DFT results

1. hexagonal MgHf2C [P6_3/mmc]: HSE06 density of states within about 0.4 eV of the Fermi level 0.471 states/eV per atom
2. tetragonal Ti5Cu3 [P4/mmm], magnesium incorporated on the titanium sublattice (site 2 of 3), substituted fraction x = 1/20: LDA density of states within about 0.4 eV of the Fermi level 1.036 states/eV per atom
3. CoPtGe2 [P21/m], Fe substituting for Co, 1 in 8: r²SCAN+rVV10 density of states within about 0.4 eV of the Fermi level 0.311 states/eV per atom
4. Ga2AlN2P [P3m1], In substituting for Ga (next to 4 N), 1 in 8: TASK density of states within about 0.4 eV of the Fermi level 0.043 states/eV per atom
5. tetragonal SrRu2BGe2 [P4/mmm], potassium incorporated on the strontium sublattice, substituted fraction x = 1/4: r2SCAN density of states within about 0.4 eV of the Fermi level 0.292 states/eV per atom
6. tetragonal FeBiO4 [I4_1md], neutral oxygen monovacancy (2-fold site), supercell size: 36 atoms: PBEsol density of states within about 0.4 eV of the Fermi level 0.263 states/eV per atom, spin polarisation near the Fermi level -9.36 %, net spin moment of the cell 20.39 μB, largest spin moment on one atom 3.239 μB
7. BaIrO3 [C2/c], La substituting for Ba (10-fold site), 1 in 6: r2SCAN density of states within about 0.4 eV of the Fermi level 0.563 states/eV per atom
8. trigonal Zr3Co8In [P3m1]: HSE06 density of states within about 0.4 eV of the Fermi level 0.416 states/eV per atom, spin polarisation near the Fermi level 1.86 %, largest spin moment on one atom 2.070 μB
9. orthorhombic NbMoS2Se2 [Imm2]: HSE06 density of states within about 0.4 eV of the Fermi level 0.265 states/eV per atom
10. tetragonal Sr2AuCu3As4 [P-4m2], aluminum incorporated on the arsenic sublattice (site 1 of 3), substituted fraction x = 1/16: BEEF-vdW density of states within about 0.4 eV of the Fermi level 0.335 states/eV per atom
11. trigonal Ba3InSb2O9 [P-3m1], cesium incorporated on the barium sublattice (site 1 of 2), Cs doping level: 11.1%: HSE06 density of states within about 0.4 eV of the Fermi level 0.035 states/eV per atom
12. Mg2NbIn [P4/mmm], neutral Mg-on-In antisite, 32-atom cell: r²SCAN+SOC density of states within about 0.4 eV of the Fermi level 0.382 states/eV per atom
13. rhombohedral LaZrN2 [R-3m], neutral native nitrogen interstitial, supercell size: 28 atoms: HSE06 density of states within about 0.4 eV of the Fermi level 0.195 states/eV per atom
14. trigonal AuCuIn2Sn4 [P3m1]: optB86b-vdW density of states within about 0.4 eV of the Fermi level 0.475 states/eV per atom
15. trigonal Hf2Ni12Si7 [P-3], gallium incorporated on the silicon sublattice (6-fold site), substituted fraction x = 1/14: HISS (remark: doubtful: the average over energy may be far from the value at the Fermi level itself, and can even change the other way) density of states within about 0.4 eV of the Fermi level 0.299 states/eV per atom
16. triclinic TaNb2Si2Ge4 [P1]: PBEsol density of states within about 0.4 eV of the Fermi level 0.329 states/eV per atom, shear modulus (Hill average) 127.5 GPa, Young's modulus (Hill average) 306.2 GPa, highest zone-centre vibration of the computed cell 355.3 cm⁻¹, energy of mixing from TaNb2Ge6 and TaNb2Si6 in the C222 structure 16.15 meV/atom, Poisson's ratio (Hill average) 0.201
17. tetragonal V4Ru4Ir5 [I4/m]: r2SCAN density of states within about 0.4 eV of the Fermi level 0.851 states/eV per atom
18. rhombohedral Ca2RuZn3 [R-3m]: LDA density of states within about 0.4 eV of the Fermi level 0.515 states/eV per atom
19. CoAl5 [P-3m1], Ga substituting for Al (site 2 of 3), 1 in 20: PBEsol density of states within about 0.4 eV of the Fermi level 0.514 states/eV per atom, spin polarisation near the Fermi level -14.46 %, net spin moment of the cell 2.13 μB, largest spin moment on one atom 0.562 μB
20. trigonal Pt2ZnGa2 [P-3m1], silver incorporated on the zinc sublattice, substituted fraction x = 1/6: HSE12s density of states within about 0.4 eV of the Fermi level 0.277 states/eV per atom
21. A15 W3Si, neutral silicon monovacancy, supercell size: 32 atoms: HISS density of states within about 0.4 eV of the Fermi level 0.330 states/eV per atom
22. tetragonal Ti2Co2Cu2GaAl [P-4m2], neutral gallium on the copper site, supercell size: 32 atoms: r2SCAN density of states within about 0.4 eV of the Fermi level 0.681 states/eV per atom
23. SrAuZnSi2 [I-4m2], neutral Au vacancy, 25-atom cell: HSE06 density of states within about 0.4 eV of the Fermi level 0.211 states/eV per atom
24. tetragonal WCo8 [I4/mmm], zinc incorporated on the cobalt sublattice (next to 10 Co and 2 W), substituted fraction x = 1/24: r2SCAN density of states within about 0.4 eV of the Fermi level 0.966 states/eV per atom, spin polarisation near the Fermi level -35.91 %, net spin moment of the cell 35.41 μB, largest spin moment on one atom 1.796 μB